Relaxed structures from a DFT study of Si on Ga's site at the Ga core of the 90° Shockley partial in GaP (F-43m)

They can include metastable forms and reference structures, such as a clean host or a free molecule. Learned potentials proposed many of the starting structures, and made any amorphous part.

The defect in the dipole's cell (Ga287P288Si, charge -1), relaxed in r2SCAN:
576
Lattice="18.8726 -18.9398 0.0166 21.1277 18.9398 -0.0294 0 0 15.4207" pbc="T T T"
P 19.64 -16.18 0.024
Ga 21.838 -15.381 0.023
P 15.071 -13.016 0.025
P 21.742 -13.021 0.014
Ga 17.299 -12.225 0.023
P 10.562 -9.865 0.029
P 17.274 -9.857 0.015
Ga 12.801 -9.055 0.009
Ga 19.503 -9.072 0.01
P 19.541 -6.707 0.008
Ga 28.325 -6.023 0.012
Ga 8.272 -5.88 0.024
Ga 15.101 -5.902 0.005
Ga 21.77 -5.915 0.001
P 28.366 -3.706 -0.001
P 21.893 -3.553 -0.003
P 34.794 -3.589 0.041
P 8.185 -3.508 0.021
P 15.229 -3.54 0
Ga 3.655 -2.758 0.024
Ga 17.501 -2.755 0.001
P 17.836 -0.405 0.003
P 36.682 -0.409 0.005
Ga 1.063 0.396 0.027
Ga 7.581 0.417 0.043
P 34.071 2.716 0.024
P 20.344 2.76 -0.006
P 13.823 2.882 -0.002
Ga 16.017 3.616 -0.002
Ga 22.594 3.555 -0.011
Ga 36.289 3.552 0.01
P 29.445 5.839 0.025
P 22.692 5.918 -0.004
P 16.076 5.956 0.003
Ga 18.284 6.731 -0.005
Ga 24.938 6.693 -0.001
Ga 31.685 6.673 0.014
P 18.295 9.083 0.002
P 24.963 9.065 0
Ga 13.873 9.837 0.02
Ga 20.507 9.872 -0.004
Ga 27.2 9.857 0.012
P 20.463 12.231 -0.003
P 27.172 12.233 0
Ga 16.023 13.003 0.012
Ga 22.678 13.019 -0.005
P 22.57 15.379 -0.01
Ga 18.096 16.172 0.002
Ga 30.538 -2.864 0.119
P 30.195 -0.6 0.109
P 3.32 -0.4 0.071
Ga 34.405 0.335 0.091
Ga 29.448 3.43 0.061
P 13.836 12.181 0.054
Ga 13.416 0.583 0.233
Ga 11.188 0.594 1.27
P 11.769 -3.418 1.785
P 10.558 2.826 1.82
P 18.428 -13.014 1.946
P 25.043 -12.98 1.915
Ga 20.641 -12.226 1.942
P 13.911 -9.864 1.943
P 20.608 -9.866 1.936
P 27.224 -9.868 1.906
Ga 16.153 -9.068 1.945
Ga 22.82 -9.072 1.932
Ga 29.446 -9.131 1.924
P 29.434 -6.805 1.923
P 16.194 -6.694 1.946
P 22.846 -6.717 1.929
P 9.451 -6.633 1.946
Ga 18.441 -5.913 1.938
Ga 25.063 -5.943 1.921
Ga 11.707 -5.814 1.876
P 25.15 -3.588 1.915
P 18.568 -3.548 1.941
Ga 27.365 -2.822 1.908
Ga 14.126 -2.698 1.906
Ga 20.819 -2.749 1.923
P 27.669 -0.474 1.901
P 21.134 -0.396 1.911
Ga 23.407 0.393 1.852
Ga 37.768 0.4 1.919
P 23.708 2.75 1.907
P 4.072 2.761 1.93
P 17.047 2.764 1.925
Ga 26.002 3.498 1.905
Ga 6.232 3.618 1.905
Ga 19.266 3.561 1.923
Ga 12.721 3.678 1.898
P 32.803 5.831 1.937
P 19.364 5.922 1.923
P 26.065 5.882 1.919
P 12.768 6 1.921
Ga 8.373 6.736 1.868
Ga 14.983 6.732 1.929
Ga 21.589 6.716 1.922
P 14.983 9.072 1.939
P 21.617 9.08 1.924
P 28.34 9.053 1.938
Ga 17.186 9.864 1.928
Ga 23.845 9.87 1.925
P 17.142 12.215 1.93
P 23.814 12.238 1.924
Ga 19.34 13.013 1.925
Ga 26.042 13.041 1.929
P 19.231 15.367 1.918
Ga 21.423 16.168 1.916
P 21.13 18.53 1.916
P 16.323 -16.173 1.956
Ga 18.533 -15.375 1.954
Ga 13.913 -12.256 1.955
Ga 9.442 -9.036 1.957
Ga 31.61 -5.96 2.002
P 4.83 -3.531 1.956
Ga 7.061 -2.688 1.99
Ga 33.73 -2.711 1.972
P 14.641 -0.384 1.984
P 33.245 -0.433 1.963
Ga 4.462 0.408 1.985
Ga 16.838 0.401 1.953
P 30.533 2.622 2.034
Ga 32.862 3.413 1.961
Ga 28.325 6.652 1.955
P 31.575 -3.619 2.072
P 6.763 -0.328 2.098
Ga 29.984 0.287 2.216
P 11.306 -0.351 3.501
Ga 26.573 0.36 3.745
Ga 34.483 0.36 3.733
Ga 26.12 -9.112 3.839
P 26.118 -6.776 3.844
P 12.81 -6.627 3.839
Ga 28.339 -6.082 3.846
P 28.333 -3.77 3.823
Ga 24.113 -2.772 3.839
Ga 10.746 -2.644 3.769
P 24.362 -0.415 3.833
P 13.747 2.767 3.811
P 20.351 2.762 3.847
P 7.285 2.888 3.843
Ga 15.957 3.553 3.845
Ga 22.6 3.553 3.834
Ga 9.479 3.662 3.769
P 22.7 5.922 3.844
P 9.474 5.996 3.79
Ga 18.263 6.704 3.849
Ga 24.946 6.705 3.841
Ga 11.679 6.752 3.847
P 11.671 9.082 3.85
P 24.98 9.083 3.848
Ga 22.67 13.01 3.85
P 22.557 15.37 3.845
P 19.651 -16.176 3.88
Ga 21.85 -15.378 3.878
P 15.081 -13.013 3.878
P 21.748 -13.021 3.867
Ga 17.307 -12.224 3.873
Ga 23.948 -12.225 3.858
P 10.559 -9.869 3.881
P 17.28 -9.858 3.869
P 23.91 -9.876 3.855
Ga 19.507 -9.073 3.864
Ga 12.79 -9.026 3.861
P 19.543 -6.711 3.862
Ga 15.077 -5.873 3.871
Ga 21.768 -5.917 3.856
Ga 8.335 -5.779 3.879
P 21.884 -3.558 3.852
P 34.838 -3.595 3.865
P 15.174 -3.501 3.878
P 8.357 -3.362 3.883
Ga 3.636 -2.767 3.874
Ga 17.468 -2.737 3.865
P 3.318 -0.406 3.869
P 17.816 -0.389 3.918
P 36.743 -0.404 3.86
Ga 1.084 0.401 3.857
Ga 13.519 0.39 3.885
Ga 20.073 0.405 3.864
P 27.082 2.694 3.862
P 34.093 2.726 3.872
Ga 29.428 3.421 3.948
Ga 36.307 3.559 3.853
P 29.436 5.831 3.907
P 16.049 5.913 3.852
Ga 31.683 6.666 3.861
P 18.285 9.061 3.851
Ga 13.883 9.842 3.866
Ga 20.497 9.859 3.852
Ga 27.222 9.891 3.856
P 13.857 12.179 3.885
P 20.457 12.219 3.851
P 27.22 12.284 3.851
Ga 16.044 12.999 3.86
Ga 18.132 16.176 3.851
Ga 30.455 -2.905 4.03
Ga 7.73 0.584 4.111
P 29.916 -0.61 4.575
Ga 9.952 0.584 5.159
P 27.836 -0.605 5.481
Ga 27.364 -2.908 5.735
P 33.507 -0.441 5.708
P 10.531 2.826 5.674
Ga 12.731 3.584 5.744
Ga 8.375 6.741 5.731
P 16.322 -16.172 5.815
Ga 18.536 -15.377 5.811
P 18.429 -13.014 5.803
P 25.044 -12.979 5.797
Ga 13.947 -12.212 5.801
Ga 20.644 -12.228 5.797
P 20.61 -9.866 5.792
P 27.226 -9.859 5.769
P 13.923 -9.833 5.789
Ga 16.165 -9.058 5.793
Ga 22.824 -9.074 5.782
Ga 29.441 -9.108 5.793
Ga 9.44 -9.036 5.805
P 29.437 -6.776 5.795
P 16.201 -6.691 5.787
P 22.849 -6.72 5.782
P 9.448 -6.636 5.805
Ga 25.07 -5.959 5.774
Ga 31.643 -6.02 5.839
Ga 18.446 -5.912 5.787
Ga 11.701 -5.817 5.785
P 4.803 -3.56 5.795
P 18.571 -3.551 5.783
P 25.146 -3.607 5.77
P 11.754 -3.422 5.78
Ga 20.819 -2.753 5.779
Ga 33.752 -2.807 5.785
Ga 7.017 -2.704 5.791
Ga 14.075 -2.676 5.826
P 21.126 -0.399 5.79
Ga 4.298 0.398 5.833
Ga 16.669 0.41 5.836
Ga 23.357 0.415 5.765
Ga 37.813 0.408 5.771
P 4.068 2.766 5.793
P 17.022 2.761 5.779
P 23.683 2.766 5.772
Ga 25.959 3.543 5.756
Ga 32.948 3.532 5.804
Ga 6.242 3.616 5.79
Ga 19.255 3.551 5.772
P 12.76 5.936 5.758
P 19.359 5.915 5.776
P 26.048 5.913 5.778
P 32.848 5.907 5.791
Ga 14.968 6.712 5.778
Ga 21.586 6.706 5.772
Ga 28.307 6.683 5.804
P 14.979 9.059 5.79
P 21.613 9.07 5.777
P 28.332 9.073 5.79
Ga 17.187 9.846 5.779
Ga 23.841 9.856 5.776
P 17.152 12.194 5.777
P 23.804 12.221 5.776
Ga 19.348 13.009 5.782
Ga 26.03 13.02 5.773
P 19.247 15.367 5.778
Ga 21.439 16.174 5.78
P 21.187 18.542 5.784
P 31.615 -3.684 5.895
P 6.484 -0.387 5.863
P 14.366 -0.322 5.948
P 30.709 2.685 5.899
Ga 31.338 0.381 6.163
P 9.798 -0.368 7.373
Ga 26.846 0.379 7.53
Ga 10.399 -2.662 7.619
P 24.531 -0.407 7.614
Ga 34.546 0.36 7.622
Ga 9.492 3.64 7.606
P 19.654 -16.175 7.742
Ga 21.851 -15.375 7.734
P 15.075 -13.01 7.733
P 21.756 -13.013 7.726
Ga 17.305 -12.221 7.731
Ga 23.95 -12.189 7.714
P 10.559 -9.858 7.737
P 17.277 -9.853 7.724
P 23.926 -9.84 7.712
Ga 19.507 -9.068 7.719
Ga 26.143 -9.07 7.697
Ga 12.797 -9.043 7.721
P 12.833 -6.657 7.701
P 19.544 -6.704 7.717
P 26.164 -6.719 7.704
Ga 28.384 -5.96 7.716
Ga 8.264 -5.879 7.732
Ga 15.095 -5.897 7.717
Ga 21.774 -5.913 7.709
P 28.447 -3.598 7.704
P 34.837 -3.637 7.709
P 8.178 -3.516 7.731
P 15.218 -3.535 7.712
P 21.896 -3.549 7.704
Ga 3.662 -2.76 7.739
Ga 17.49 -2.752 7.714
Ga 24.131 -2.755 7.688
P 17.811 -0.401 7.72
P 36.765 -0.418 7.7
Ga 20.049 0.408 7.701
P 27.118 2.729 7.656
P 34.091 2.711 7.732
P 7.338 2.775 7.693
P 20.336 2.763 7.705
P 13.814 2.886 7.701
Ga 16.009 3.615 7.707
Ga 22.585 3.56 7.699
Ga 36.312 3.562 7.719
P 22.686 5.922 7.706
P 29.437 5.86 7.73
P 9.468 5.975 7.653
P 16.075 5.957 7.708
Ga 11.679 6.721 7.68
Ga 18.284 6.73 7.706
Ga 24.932 6.697 7.709
Ga 31.682 6.682 7.715
P 11.673 9.054 7.691
P 18.296 9.081 7.711
P 24.958 9.067 7.71
Ga 13.883 9.824 7.722
Ga 20.509 9.868 7.708
Ga 27.195 9.858 7.718
P 20.467 12.226 7.711
P 27.166 12.231 7.709
Ga 16.051 12.959 7.705
Ga 22.682 13.016 7.708
P 22.576 15.376 7.708
Ga 18.13 16.153 7.706
P 3.339 -0.401 7.808
Ga 1.095 0.402 7.768
Ga 7.599 0.395 7.759
Ga 29.434 3.464 7.763
P 13.854 12.165 7.755
Ga 30.674 -2.892 7.886
Ga 13.391 0.591 7.963
P 31.282 -0.602 8.407
Ga 11.151 0.615 9.003
P 33.317 -0.593 9.397
P 11.761 -3.395 9.518
P 27.677 -0.463 9.518
P 10.557 2.853 9.522
P 25.047 -12.987 9.63
Ga 20.644 -12.222 9.649
P 20.613 -9.862 9.644
P 27.222 -9.865 9.623
Ga 22.827 -9.066 9.639
Ga 29.443 -9.139 9.631
P 29.432 -6.81 9.635
P 22.857 -6.71 9.635
Ga 18.442 -5.913 9.645
Ga 25.076 -5.935 9.628
Ga 11.704 -5.8 9.601
P 25.166 -3.576 9.617
P 18.57 -3.547 9.646
Ga 27.386 -2.823 9.622
Ga 14.123 -2.7 9.624
Ga 20.821 -2.747 9.63
P 21.143 -0.394 9.613
Ga 23.418 0.402 9.562
Ga 37.765 0.408 9.642
P 4.078 2.762 9.646
P 17.044 2.766 9.636
P 23.705 2.756 9.614
Ga 32.839 3.421 9.648
Ga 25.995 3.507 9.619
Ga 6.242 3.607 9.595
Ga 19.264 3.563 9.637
Ga 12.724 3.686 9.6
P 32.795 5.834 9.637
P 19.362 5.924 9.637
P 26.062 5.888 9.628
P 12.771 6.006 9.628
Ga 8.371 6.74 9.579
Ga 14.988 6.729 9.636
Ga 21.587 6.716 9.637
P 14.987 9.066 9.65
P 21.615 9.079 9.64
P 28.338 9.064 9.645
Ga 17.19 9.857 9.642
Ga 23.844 9.868 9.639
P 17.146 12.208 9.648
P 23.814 12.236 9.64
Ga 19.345 13.005 9.639
Ga 26.043 13.039 9.641
P 19.234 15.362 9.638
Ga 21.426 16.167 9.632
P 21.122 18.529 9.639
P 16.331 -16.17 9.668
Ga 18.542 -15.37 9.666
P 18.43 -13.011 9.656
Ga 13.912 -12.256 9.66
P 13.909 -9.864 9.65
Ga 16.153 -9.07 9.653
Ga 9.442 -9.031 9.667
P 16.194 -6.695 9.653
P 9.451 -6.629 9.655
Ga 31.631 -6.059 9.728
P 4.831 -3.532 9.673
Ga 33.753 -2.914 9.65
Ga 7.062 -2.691 9.697
P 14.617 -0.383 9.712
Ga 4.472 0.41 9.719
Ga 16.823 0.403 9.676
P 30.488 2.652 9.74
Ga 28.318 6.669 9.664
P 31.592 -3.73 9.834
P 6.779 -0.327 9.832
Ga 29.84 0.351 9.984
P 11.265 -0.306 11.31
P 12.815 -6.631 11.549
P 28.329 -3.769 11.538
Ga 24.12 -2.768 11.545
Ga 10.719 -2.645 11.503
P 24.398 -0.412 11.525
P 36.61 -0.413 11.506
Ga 26.628 0.348 11.451
Ga 34.309 0.377 11.508
P 13.75 2.774 11.517
Ga 9.477 3.667 11.451
P 9.475 5.994 11.507
P 19.65 -16.176 11.593
Ga 21.85 -15.375 11.587
P 15.068 -13.025 11.584
P 21.744 -13.019 11.578
Ga 17.299 -12.232 11.581
Ga 23.944 -12.225 11.565
P 10.56 -9.867 11.588
P 17.276 -9.865 11.576
P 23.907 -9.876 11.565
Ga 19.505 -9.076 11.571
Ga 26.116 -9.11 11.553
Ga 12.793 -9.029 11.57
P 26.114 -6.774 11.556
P 19.544 -6.713 11.567
Ga 28.336 -6.084 11.56
Ga 15.083 -5.877 11.581
Ga 21.77 -5.916 11.561
Ga 8.336 -5.792 11.592
P 21.89 -3.556 11.554
P 34.824 -3.606 11.61
P 15.184 -3.506 11.586
P 8.348 -3.372 11.597
Ga 3.632 -2.769 11.587
Ga 17.478 -2.739 11.574
P 3.302 -0.408 11.587
P 17.83 -0.391 11.624
Ga 1.065 0.4 11.581
Ga 13.527 0.409 11.622
Ga 20.089 0.404 11.572
P 27.086 2.696 11.566
P 34.053 2.733 11.562
P 20.356 2.762 11.558
P 7.289 2.896 11.559
Ga 36.296 3.546 11.555
Ga 15.966 3.557 11.559
Ga 22.606 3.551 11.551
P 16.047 5.914 11.566
P 22.703 5.92 11.557
P 29.429 5.859 11.613
Ga 11.681 6.747 11.554
Ga 18.262 6.707 11.566
Ga 24.949 6.701 11.559
Ga 31.682 6.671 11.572
P 11.668 9.074 11.559
P 18.281 9.065 11.571
P 24.981 9.08 11.561
Ga 13.888 9.81 11.586
Ga 20.496 9.859 11.568
Ga 27.222 9.889 11.571
P 13.863 12.139 11.622
P 20.453 12.22 11.57
P 27.22 12.282 11.564
Ga 16.04 12.979 11.582
Ga 22.668 13.009 11.565
P 22.552 15.369 11.562
Ga 18.114 16.169 11.558
Ga 30.454 -2.914 11.747
Ga 29.413 3.466 11.667
Ga 7.718 0.608 11.848
P 29.898 -0.606 12.175
Si 9.958 0.617 12.907
P 27.843 -0.613 13.211
P 10.512 2.784 13.367
Ga 8.369 6.734 13.445
P 16.297 -16.178 13.519
Ga 18.519 -15.385 13.517
P 18.416 -13.021 13.513
P 25.037 -12.976 13.506
Ga 13.947 -12.217 13.513
Ga 20.633 -12.233 13.507
P 20.602 -9.871 13.502
P 27.219 -9.868 13.48
P 13.926 -9.839 13.496
Ga 16.167 -9.062 13.503
Ga 22.815 -9.078 13.491
Ga 29.435 -9.12 13.501
Ga 9.443 -9.043 13.519
P 29.418 -6.793 13.508
P 16.207 -6.696 13.496
P 22.839 -6.723 13.49
P 9.452 -6.641 13.517
Ga 25.057 -5.958 13.485
Ga 18.452 -5.915 13.496
Ga 11.708 -5.832 13.495
P 4.802 -3.562 13.506
P 18.581 -3.554 13.49
P 25.132 -3.606 13.478
P 11.771 -3.434 13.479
Ga 27.356 -2.921 13.465
Ga 20.83 -2.754 13.487
Ga 33.701 -2.806 13.529
Ga 7.017 -2.717 13.504
Ga 14.096 -2.681 13.534
P 21.153 -0.402 13.491
P 33.433 -0.446 13.487
Ga 4.295 0.405 13.532
Ga 16.697 0.409 13.545
Ga 23.392 0.403 13.479
Ga 37.695 0.394 13.474
P 4.065 2.769 13.501
P 17.03 2.761 13.491
P 23.694 2.758 13.484
Ga 25.972 3.525 13.482
Ga 32.922 3.538 13.526
Ga 6.233 3.625 13.505
Ga 12.75 3.562 13.461
Ga 19.263 3.55 13.484
P 12.744 5.916 13.471
P 19.361 5.915 13.489
P 26.055 5.9 13.492
P 32.847 5.911 13.499
Ga 14.961 6.696 13.497
Ga 21.589 6.705 13.485
Ga 28.31 6.682 13.529
P 14.972 9.045 13.515
P 21.614 9.069 13.49
P 28.334 9.071 13.505
Ga 17.177 9.85 13.499
Ga 23.843 9.854 13.489
P 17.136 12.204 13.51
P 23.806 12.221 13.488
Ga 19.334 13.016 13.495
Ga 26.031 13.017 13.487
P 19.223 15.377 13.494
Ga 21.418 16.177 13.488
P 21.107 18.54 13.474
Ga 31.622 -6.029 13.553
P 31.576 -3.703 13.614
P 6.492 -0.392 13.572
P 30.695 2.705 13.575
P 14.397 -0.327 13.657
Ga 31.26 0.391 13.791
P 9.797 -0.347 15.007
Ga 10.417 -2.686 15.3
P 24.538 -0.413 15.346
Ga 26.9 0.339 15.282
Ga 9.482 3.617 15.345
Ga 23.933 -12.198 15.425
P 23.904 -9.857 15.421
Ga 26.118 -9.099 15.408
P 26.117 -6.762 15.414
P 12.842 -6.672 15.405
Ga 24.125 -2.751 15.406
Ga 20.071 0.404 15.404
P 27.134 2.705 15.379
P 7.321 2.787 15.409
P 9.47 5.956 15.357
Ga 11.678 6.717 15.397
P 11.669 9.05 15.402
